Computed values

Compound & Symmetry & System & Method & Remark & Highest optical phonon frequency at Γ [cm^-1] \\
\hline
AlGaInAs$_3$ & #8 & - & GFN1-xTB (tight binding) & without LO-TO splitting & 359 \\
SnSeTe & #164 & on the lattice of PtSeTe & rVV10 & without LO-TO splitting & 195 \\
CoMnHfGe & #216 & - & PET-OMat-S (machine-learned potential) & without LO-TO splitting & 254 \\
trirutile Bi$_2$MgO$_6$ & - & +1% uniaxial strain along [001] & N12 & without LO-TO splitting & 632 \\
L12 NiAu$_3$ & #221 & - & HSE06 hybrid DFT & without LO-TO splitting & 168 \\
Pt$_2$VS$_5$Se & #156 & - & r²SCAN+D3(BJ) & without LO-TO splitting & 352 \\
In3AlPAs3 & R3m & +3% uniaxial strain along [1-100] & DFT (PBEsol) & without LO-TO splitting & 352 \\
orthorhombic PdSi & - & - & PET-OMat-S (machine-learned potential) & without LO-TO splitting & 359 \\